First-principles data

optB88-vdW//rev-vdW-DF2 gives the reaction CH3C(N)CH2O* → CH3C(CH2)N* + O* on Cu(111) (remark: not checked against measurements) a reaction energy at infinite separation of the adsorbed species of 0.53 eV.
r²SCAN predicts that a carbon-on-nitrogen substitution next to oxygen at an interstitial site in beta-trisilicon tetranitride (charge +1, Cs symmetry, atom: the defect's C, with 1 O and 2 Si as neighbours) has an on-site force constant along the stiffest axis (all other atoms fixed) of 74.0 eV/Å², an on-site force constant along the intermediate principal axis (all other atoms fixed) of 36.4 eV/Å² and an on-site IFC (softest axis, other atoms fixed) of 7.08 eV/Å².
rev-vdW-DF2 with HSE06 band edges gives Nb on Al's site in wurtzite AlN (P63mc) (with the pure elements as reservoirs) (remark: not checked against measurements) a defect formation energy at mid-gap of 3.29 eV and a stable charge state q at midgap E_F of 2 e.
r2SCAN+SOC gives AuCu3-type lanthanum tristannide (remark: not checked against measurements; the lattice has imaginary phonons at 295 K in one or more functionals) a combined area of the spin-up and spin-down Fermi surfaces of 29.8 Å⁻², an average carrier speed at the Fermi level of 9.54 ×10⁵ m/s and a density of states at the Fermi level of 0.659 states/(eV atom).
r2SCAN+rVV10//rev-vdW-DF2 predicts that the reaction MoH((CH3)3CN)2Cl* + H* → Mo((CH3)3CN)2Cl* + H2* on Mo(110) (remark: this method puts whole depositions too far uphill; a ligand is bound by another atom than usual) has a reaction energy at infinite separation of the adsorbed species of 1.56 eV.
HSE06 on r2SCAN+rVV10 geometries predicts that halite-structured GaN with a cation-site Mg occupancy of 12.5% and compensating nitrogen vacancies making up 4.17% of the N sublattice (zero pressure, one Ga42Mg6N46 SQS) (remark: not checked against measurements) has a highest occupied level relative to that of the wurtzite phase, aligned at the anions of 0.18 eV and a conduction-band offset relative to the wurtzite phase, aligned at the anions of 0.66 eV.
r2SCAN+rVV10 gives a freestanding (001)-oriented Hf0.5Zr0.5O2 thin film 6 cation layers thick, cut from the ferroelectric orthorhombic Pca2_1 phase (polar axis c, Hf and Zr in alternate planes, with 1 × (O replaced by NH) on each face per 26 Å² cell, faces named by its polarization as cut) (remark: not checked against measurements; the film left that phase as it relaxed, and what it became depends on the search; rough, as the bare film leaves this phase) a substitution energy relative to the clean slab, per O replaced by NH, with NH3 as reactant and H2O as by-product (negative if exothermic) of 0.913 eV.
RPBE on rescaled PBEsol geometries gives a free-standing 4.07 nm thick (111) film of Pt (Fm-3m) (18 atomic layers) (remark: not checked against measurements) an energy per atom relative to the bulk crystal at 0 K of 0.061 eV atom⁻¹ and a surface excess energy based on nominal area at 0 K of 1.27 J m⁻².